Q: What does HSE06 give for the (010) surface of Sc2InN3 [Pmmn] (4.5 Å film)?
A: The theoretical energy band gap is 2.38 eV.

Q: What does r2SCAN+D3(BJ) give for ScAgCuIn(110) surface [F-43m] (13.8 Å thick film)?
A: The theoretical energy band gap is 0.00 eV.

Q: What does HSE06 give for Co3Ag(11-20) surface [P-6m2] (5.2 Å thick film)?
A: The theoretical energy band gap is 0.00 eV.

Task: estimate the HSE06 result for Sc2Nb2Fe2SiGe3 [Cm].
Answer: theoretical energy band gap 0.00 eV

Q: What does HSE06 give for KRbSn2S3 [R-3m]?
A: The theoretical energy band gap is 1.14 eV.

Q: What does HISS give for Hf2Ru6C(111) surface [Fm-3m] (18.3 Å thick film)?
A: The theoretical energy band gap is 0.00 eV.

Task: estimate the r²SCAN result for Al4CO4 [Cmc21].
Answer: theoretical energy band gap 4.36 eV

Q: What does optB86b-vdW give for Ti2Al3 [I4/mmm]?
A: The theoretical energy band gap is 0.00 eV.

Q: What does HLE16 give for Sc3NO3(010) surface [P21/m] (4.7 Å thick film)?
A: The theoretical energy band gap is 1.99 eV.

Task: estimate the HSE06 result for In3Ga2As4Sb(010) surface [Cm] (8.5 Å thick film).
Answer: theoretical energy band gap 1.57 eV

Q: What does HSE06 give for IrB3 [P63/mmc]?
A: The theoretical energy band gap is 0.00 eV.

Task: estimate the r2SCAN+rVV10 result for the (110) surface of Sr2Mn2SnO8 [C2/m] (10.4 Å film).
Answer: theoretical energy band gap 1.33 eV

Task: estimate the HSE06 result for HfZrMoIr(110) surface [F-43m] (11.5 Å thick film).
Answer: theoretical energy band gap 0.00 eV

Q: What does LDA give for rock-salt NpN?
A: The theoretical energy band gap is 0.00 eV.
As measured, it has a band gap of 0 eV (NaCl type, metallic, no gap).

Q: What does PBEsol give for the (010) surface of Ba2Cu3O5 [Immm] (7.9 Å film)?
A: The theoretical energy band gap is 0.00 eV.

Task: estimate the HSE03 result for IrRh4Al5 [P4/mmm].
Answer: theoretical energy band gap 0.00 eV